{"formula": "tetragonal Cd3Se4", "sg": "P-421m", "xc": "r2SCAN+D4", "ΔH_f [eV atom⁻¹]": -0.57}
{"formula": "cubic Co5Mn4Li3Sb4", "sg": "P-43m", "xc": "r²SCAN", "ΔH_f [eV atom⁻¹]": -0.17}
{"formula": "TlI3", "sg": "P-3c1", "xc": "r2SCAN+rVV10", "ΔH_f [eV atom⁻¹]": -0.37}
{"formula": "LiBa2Bi", "sg": "Fm-3m", "xc": "r2SCAN+rVV10", "ΔH_f [eV atom⁻¹]": -0.66}
{"formula": "KNaMg2H2F4", "sg": "P4/mmm", "xc": "r2SCAN+rVV10", "ΔH_f [eV atom⁻¹]": -2.47}
{"formula": "tetragonal Pd3SeS2", "sg": "P42/mmc", "xc": "r2SCAN+rVV10", "ΔH_f [eV atom⁻¹]": -0.40}
{"formula": "orthorhombic Sn2PdYb", "sg": "Cmcm", "xc": "r²SCAN", "ΔH_f [eV atom⁻¹]": -0.70}
{"formula": "monoclinic MgGa(CN2)2(OH)", "sg": "Cc", "xc": "r2SCANh", "ΔH_f [eV atom⁻¹]": -0.64}
{"formula": "tetragonal GaAgSi2P4", "sg": "I-42m", "xc": "r2SCAN+rVV10", "ΔH_f [eV atom⁻¹]": -0.20}
{"formula": "rhombohedral Bi17As2", "sg": "R3m", "xc": "r2SCAN+rVV10", "ΔH_f [eV atom⁻¹]": 0.01}
{"formula": "hexagonal Zn2Sc", "sg": "P63/mmc", "xc": "GGA-PBEsol", "ΔH_f [eV atom⁻¹]": -0.37}
{"formula": "Rb5Li4Mg6H7F14", "sg": "Cmmm", "xc": "r2SCAN+rVV10", "ΔH_f [eV atom⁻¹]": -2.45}
{"formula": "rhombohedral GaSi2AsTe6", "sg": "R3", "xc": "r2SCAN+rVV10", "ΔH_f [eV atom⁻¹]": -0.13}
{"formula": "triclinic Ta2BiLaCa4O12", "sg": "P1", "xc": "r²SCAN", "ΔH_f [eV atom⁻¹]": -3.13}
{"formula": "tetragonal In4CaTe3", "sg": "I4/mcm", "xc": "HSEsol", "ΔH_f [eV atom⁻¹]": -0.58}
{"formula": "Na2Cu2TiSe4", "sg": "P42/mcm", "xc": "r2SCAN+rVV10", "ΔH_f [eV atom⁻¹]": -0.96}